First-principles data

LiCrS2 [R-3m] was studied in r2SCAN, where its ΔE_f equals -1.29 eV/atom.
Within r2SCAN, PdInGa [P4/nmm] is found to have a crystal density of 8.27 g/cm3, an E_compound − E_competing phases of 35 meV/atom, a cohesive energy (E_coh) of 3.55 eV/atom and a DOS at E_F of 0.35 per eV per atom.
Within r2SCAN+U, MnScTiO4 [C2/m] is found to have a highest magnetic moment on any atom of 4.07 μB, a magnetisation μ_0M of 0.00 T and a FM stabilisation energy against the most favourable competing order of -17 meV per magnetic atom.
Within r2SCAN, KLiPt [P63/mmc] is found to have a magnetization M of 0.00 μ_B/atom.
Cs3Sr2Cl7 [I4/mmm] was studied in r2SCAN, where its crystal density equals 2.99 g/cm3, its E_compound − E_competing phases equals 13 meV/atom and its cohesive energy (E_coh) equals 3.77 eV/atom.
Within r2SCAN, BaHfP2 [R-3m] is found to have a crystal density of 6.38 g/cm3, an E_compound − E_competing phases of 14 meV/atom, a cohesive energy (E_coh) of 5.11 eV/atom and a DOS at E_F of 0.12 per eV per atom.
Within r2SCANh, BaZr(BO3)2 [R-3] is found to have a ΔE_f of -3.20 eV/atom.
Within r2SCAN, MgFeGe [Pnma] is found to have a highest magnetic moment on any atom of 2.73 μB, a magnetisation μ_0M of 0.00 T, a magnitude of the spin polarization at the Fermi level of 0.0 % and a FM stabilisation energy against the most favourable competing order of -132.8 meV per magnetic atom.